When the (11-20) surface of TiVC (space group R3m) (4.5 Å film) is calculated with v2-sregTM, the work function is 3.43 eV.
When the (0 0 1) facet of PtSbAs (space group P2_1/c) (9.4 Å thin film) is calculated with r²SCAN+SOC, the work function is 4.93 eV.
We ran DFT (r2SCAN) on the (010) surface of Mg2La3Au3Sn (space group Amm2) (19.6 Å film) and found that its work function is 3.03 eV.
We ran hybrid DFT (HSE06) on the (100) surface of Ir3CuZn4 (space group I4/mmm) (6.3 Å film) (remark: doubtful) and found that its work function is 4.87 eV.
We ran hybrid DFT (HSE06) on the (1 1 0) facet of Pd8AgGa2 (space group C2/m) (3.8 Å thin film) and found that its work function is 4.82 eV.
We ran BEEF-vdW on a (101) slab of Ag2In (~8 Å slab cut parallel to the {610} planes of the cubic parent structure) and found that its work function is 4.42 eV.
We ran rMS-RPBEl on the (110) surface of Hf2NbCN2 (space group I4mm) (6.7 Å film) and found that its work function is 2.48 eV.
We ran DFT (PBEsol) on the (1 1 0) facet of PtAuAgZn (space group P4mm) (6.1 Å thin film) and found that its work function is 4.96 eV.
When a (11-20) film of Y2PtTe (about 10 Å thick (on the ordered crystal's own axes)) is calculated with DFT-LDA, the work function is 3.36 eV.
When the (1 0 0) facet of HfPtNiZn (space group I-4m2) (5.9 Å thin film) is calculated with hybrid DFT (HSE06), the work function is 4.10 eV.
We ran rMS-RPBEl on the (0001) facet of Mg2PtSn (space group P6_3/mmc) (12.6 Å thin film) and found that its work function is 2.55 eV.
When the (1 0 0) facet of Fe2IrRh6 (space group C2/m) (12.4 Å thin film) is calculated with hybrid DFT (HSE06) (remark: doubtful), the work function is 4.86 eV.
We ran DFT-LDA on an atomically thin sheet of MoSeTe (space group P6_3mc) (number of layers: 4) (remark: doubtful) and found that its work function is 5.71 eV.
We ran HSEsol on the (1 0 0) facet of CoAu2Zn5 (space group I4/mmm) (5.9 Å thin film) and found that its work function is 4.57 eV.
When the (1 1 0) facet of Ti2Fe (space group I4/mmm) (12.5 Å thin film) is calculated with rMS-RPBEl, the work function is 3.97 eV.
We ran DFT (r2SCAN) on the (0 0 1) facet of ZrIr2 (space group I4_1/amd) (12.3 Å thin film) and found that its work function is 4.65 eV.
When the (11-20) facet of Ta2TiSiC4 (space group P3m1) (6.5 Å thin film) is calculated with r²SCAN+SOC, the work function is 3.83 eV.
We ran hybrid DFT (HSE06) on the (1 1 0) facet of TiRuIrAl (space group F-43m) (10.7 Å thin film) and found that its work function is 4.47 eV.
We ran hybrid DFT (HSE06) on the (1 1 0) facet of MnFe2CoNi2 (space group P4mm) (5.2 Å thin film) and found that its work function is 4.31 eV.
When the (1 1 0) facet of PdAuIn2 (space group Fm-3m) (7.0 Å thin film) is calculated with hybrid DFT (HSE06), the work function is 4.47 eV.
When the (10-10) surface of La6AlTe2 (space group P-62m) (14.9 Å film) is calculated with r²SCAN+D3(BJ)-ATM, the work function is 2.96 eV.
When a (001) slab of Ca2PtAs2 (thickness ≈ 10 Å, indices referred to the ordered cell, P substituted for the outermost As) is calculated with hybrid DFT (HSE06), the work function is 4.22 eV.
When a (110) slab of TiNbMnRu (t ≈ 9 Å, outermost Mn atoms replaced with Ni) is calculated with DFT (r2SCAN), the work function is 4.49 eV.
We ran DFT (PBEsol) on an atomically thin sheet of WReSe2S2 (remark: doubtful) and found that its work function is 4.22 eV.
We ran hybrid DFT (HSE06) on the (1 0 1) facet of FeAuZn (space group P4/nmm) (11.3 Å thin film) and found that its work function is 4.18 eV.
We ran DFT (PBEsol) on the (10-10) facet of TiNiSi (space group P-62m) (20.9 Å thin film) and found that its work function is 3.69 eV.
We ran DFT (r2SCAN) on a (10-10) slab of LaNi2Ga (thickness ≈ 11 Å, indices referred to the ordered cell, Ce substituted for the outermost La) (remark: doubtful) and found that its work function is 3.50 eV.
When the (1 1 0) facet of Ba3Au4Cu2 (space group C2/m) (8.5 Å thin film) is calculated with DFT (PBEsol), the work function is 2.89 eV.
We ran hybrid DFT (HSE06) on the (11-20) facet of MAX-phase niobium gallium carbide (7.8 Å thin film) and found that its work function is 3.50 eV.
When an atomically thin sheet of Zn2In2S5 (space group R3m) (1-layer slab) is calculated with vdW-DF-cx (remark: doubtful), the work function is 3.81 eV.
We ran hybrid DFT (HSE06) on the (100) surface of SrRhCoSi2 (space group I-4m2) (8.0 Å film) and found that its work function is 3.84 eV.
We ran MGGAC on the (110) surface of Nb3SiN (space group Cmcm) (12.5 Å film) and found that its work function is 3.88 eV.